Crystal & Symmetry & Case & Functional & Result & experiment \\
\hline
Cd1 Ge1 O6 Te1 & P-31c & - & r2SCAN & density 6.283 g/cm³; mean distance to the nearest neighbour 1.953 Å; lattice constant a 5.054 Å; lattice constant c 9.763 Å & - \\
Cr1 F6 Hf1 & I4/mmm & antiferromagnetic order between adjacent (101) planes & r2SCAN & density 4.192 g/cm³; mean distance to the nearest neighbour 1.989 Å & - \\
C22H32Se4 & P-1 & - & r2SCAN+D3(BJ) & density 1.880 g/cm³; mean distance to the nearest neighbour 1.187 Å; lattice constant a 6.127 Å; lattice constant b 6.477 Å; lattice constant c 14.52 Å; mean distance from the Se site to its 2 nearest neighbours 1.895 Å & - \\
CaB2O4 & Cccm & - & r2SCAN & density 3.087 g/cm³; mean distance to the nearest neighbour 1.614 Å; lattice constant a 4.055 Å; lattice constant b 8.150 Å; lattice constant c 8.185 Å; mean distance from the O site to its 2 nearest neighbours 1.487 Å & CaB2O4 (calciborite, Pccn): density = 2.88 g/cm³ (directly measured, natural mineral) \\
Ga1 In1 Mg1 O4 & R3m & - & r2SCAN & density 5.577 g/cm³; mean distance to the nearest neighbour 1.983 Å; lattice constant a 3.337 Å; lattice constant c 25.28 Å; mean distance from the Mg site to its 4 nearest neighbours 1.980 Å & - \\
Co3 Fe1 Pd1 & P-1 & P-1-ordered, unlike-pair fraction 62% & PBEsol & density 9.755 g/cm³; mean distance to the nearest neighbour 2.454 Å; lattice constant a 5.680 Å; lattice constant b 6.664 Å; lattice constant c 6.735 Å & - \\
B1 Ni2 Pd4 Ti2 & I4/mmm & - & PBEsol & density 9.142 g/cm³; mean distance to the nearest neighbour 2.171 Å; lattice constant a 5.600 Å; lattice constant c 7.526 Å; mean distance from the Pd site to its first shell of neighbours 2.065 Å & - \\
Ag1 Ba1 Hf1 K1 S4 & P-42c & - & HSE06 & density 4.378 g/cm³; mean distance to the nearest neighbour 2.606 Å; lattice constant a 7.418 Å; lattice constant c 8.147 Å; mean distance from the K site to its 4 nearest neighbours 2.925 Å & - \\